Calculated properties

Formula, Space group, Case, Functional, Remark, Result
aqueous cleavage of the Si-H bond of SiH(SiH3)2-H (a cluster model of silicon) by HF with H3O⁺, -, "explicit solvation by 3 extra waters, 1 molar etchant in preassociated form, direct channel, not via an adduct", ωB97M-V/SMD//B3LYP-D4, this method missed its lab check, Gibbs energy of activation at 25 °C taken as the largest increase from the reactants or any preceding minimum 101.6 kJ mol⁻¹; log10 of the pseudo-first-order Eyring rate constant per bond in s⁻¹ at 25 °C and 1 mol/L preassociated etchant -5.0
the reaction SiI2N(CH3)2* → N(CH3)2* + SiI2* on Si-terminated C49-TiSi2(021) (axes a < c < b), -, -, optB88-vdW//rev-vdW-DF2, the same calculation in rev-vdW-DF2 missed its lab check; the saddle has no imaginary mode on a rigid slab; further bonds break past the saddle, Ea from the adsorbed reactant 0.33 eV
the product complex of the gas-phase ligand exchange MoOF4 + AlI3 → MoOF3I + AlFI2, -, singlet, ωB97X-V, -, d(Al–F) for the bond formed by the reaction 1.76 angstrom; Mayer bond order of the new Al–F bond made by the reaction 0.71
polar orthorhombic (Pca21) ZrO2 with Ba on 3.12% of the cation sites and compensating vacancies on 1.56% of the O sites, -, "(111) film at +3% biaxial strain, one quasi-random Zr31BaO63 cell", r²SCAN+rVV10, not checked against measurements, a lattice parameter 5.361 angstrom; b-axis length 5.128 angstrom; unit-cell edge c 5.157 angstrom
the reaction chd(g) → 4 C(s) + 2 CH4(g), -, "chd: 1,3-cyclohexadiene", RPBE//rev-vdW-DF2, not checked against measurements, ZPE-uncorrected reaction energy (electronic energies only) -2.14 eV; reaction Gibbs energy at 200 °C with all gaseous species at partial pressures of 1 bar -2.71 eV; reaction Gibbs energy at 300 °C with all gaseous species at partial pressures of 1 bar -2.81 eV; reaction Gibbs energy at 400 °C with all gaseous species at partial pressures of 1 bar -2.91 eV
rhombohedral BaTiO3, R3m, "Cl on O's site, in the growth that favours it most, with chemical potentials relative to the elements of -3.57 eV for Cl and -4.86 eV for O", r²SCAN with HSE06 band edges, not checked against measurements, formation energy E_f of the defect with charge +1 for a Fermi level at the top of the valence band -1.25 eV; formation energy for EF in the middle of the band gap 0.73 eV
"initially bare α-Al2O3(0001), after adsorbing 10.2 HCl per nm²", -, "removal of one surface atom as H2O(g), 1.37 nm² cell", r²SCAN+rVV10, "not checked against measurements; a rebuilt layer, which a real surface needn't reach; an upper bound", "removal energy of the most easily removed site found, with surface species providing any ligands 1.98 eV"
Hf2Si, I4/mcm, r2SCAN structure, PBEsol + Boltzmann transport with a constant mean free path, not checked against measurements, "transverse orbital magnetoresistance Δρ/ρ at Bλ = 100 T nm (averaged over three axes) 1.9 %; transverse orbital magnetoresistance Δρ/ρ at Bλ = 1000 T nm (averaged over three axes) 57 %; longitudinal orbital MR (three-axis average, field × mean free path = 100 T nm) 0.73 %; longitudinal orbital MR (three-axis average, field × mean free path = 1000 T nm) 13 %"
one Ca atom on free-standing monolayer 1H-TaS2 with one S vacancy in the upper face, -, -, r²SCAN+rVV10 on rev-vdW-DF2 geometries, "this method missed its lab check; noisy, as this method makes the sheet falsely magnetic; a site away from the opening is lower", "binding energy at the most stable site, relative to the free atom (positive = bound) 4.54 eV; most favourable site energy, adatom on the perfect sheet taken as zero 0.45 eV"
pair of neutral He and Ru atoms in vacuum, -, "lowest-energy electronic solution found, vs. two non-interacting atoms", scalar-relativistic ωB97M-V, not checked against measurements, interaction potential at an internuclear distance of 2.2 Å 0.262 eV; interaction potential at an internuclear distance of 2.4 Å 0.168 eV; interaction potential at an internuclear distance of 2.6 Å 0.109 eV; interaction potential at an internuclear distance of 2.8 Å 0.070 eV; interaction potential at an internuclear distance of 3 Å 0.043 eV
gas-phase reaction [Ba(OEt)2]2 → 2 Ba(OEt)2, -, -, CCSD(T)//PBE0-D3(BJ), not checked against measurements, enthalpy of dissociation at 298 K 215.5 kJ mol⁻¹
NiAs-type CuSn, -, relaxed using the r2SCAN functional, r²SCAN + spin-orbit coupling, -, Sharvin conductance per unit area through the (0001) plane 0.800 ×10¹⁵ S/m²; Sharvin conductance per unit area through the (10-10) plane 0.836 ×10¹⁵ S/m²; Sharvin conductance per unit area through the (11-20) plane 0.838 ×10¹⁵ S/m²; Sharvin conductance per unit area through the (10-11) plane 0.809 ×10¹⁵ S/m²
β-Si3N4, P63/m, "interstitial Pt, charge -1, spin 1/2, about C3h symmetry, nucleus: N with 3 Si at 1.73 to 1.74 Å, 5.99 Å from the atom with the most spin, mean of 6 alike", r²SCAN on HSE06 geometries, this charge is never the stable one, e²Qq/h (¹⁴N) -2.33 MHz; atomic spin population (Voronoi partitioning) 0.002 electrons
Al3Zr, I4/mmm, "off-center Cl_Zr, Strukturbericht D0_23", RPBE + defect scattering theory, not checked against measurements, "average residual resistivity per at.% over crystal directions, dilute limit 55.5 μΩ cm per at.%"
GaSb, F-43m, "Ge on Ga's site at the coherent twin boundary on (111), a rotation twin, charge +1", PBEsol on r²SCAN geometries, not checked against measurements, "dopant segregation energy at the site closest to the fault plane, taken from the side of the polar fault with the lower dopant energy, negative values meaning segregation is favored -0.019 eV"
an N dangling bond (backed by two Si) near the interface of Si3N4 on the polar faces of Al0.25Ga0.75N, -, "3.3 Å into the amorphous Si3N4 from interface 2, the N face, (000-1), of Al0.25Ga0.75N against Si3N4, total charge +1, reaction: N-H + H on an anion → bare N + H2", HISS, "one path at one site in one model; the bonds that change differ from those named; an end point may not be fully relaxed; more than one step, with one saddle converged; a lower spin state wasn't relaxed; not checked against measurements", forward energy barrier 4.51 eV